Calculated properties

Calculations on Nb4W2Si3Ge (Imma) with r²SCAN yield a calculated density of 9.604 g/cm3, a mean nearest-neighbour distance of 2.521 Å, a cell length a of 7.090 Å, a unit-cell parameter b of 9.357 Å and a lattice parameter c of 9.342 Å.
With PBEsol, we obtain for RuCoNi2Al4 (Amm2, no. 38) a calculated density of 6.653 g/cm3, a mean nearest-neighbour distance of 2.474 Å, a cell length a of 2.964 Å, a unit-cell parameter b of 5.695 Å, a lattice parameter c of 11.39 Å and a ⟨d⟩ from the Ru site to its 14 NNs of 2.683 Å.
With r²SCAN, we obtain for Hf3VN (Pm-3m, no. 221) a calculated density of 11.85 g/cm3, a mean nearest-neighbour distance of 2.373 Å, a cell length a of 4.382 Å and a ⟨d⟩ from the V site to its 12 NNs of 3.099 Å.
Calculations on Pd2Sn3 (P-3m1, no. 164) with r²SCAN yield a calculated density of 8.749 g/cm3, a mean nearest-neighbour distance of 2.785 Å, a cell length a of 4.508 Å, a lattice parameter c of 6.135 Å and a d_avg (Sn site to first-shell neighbours) of 3.053 Å.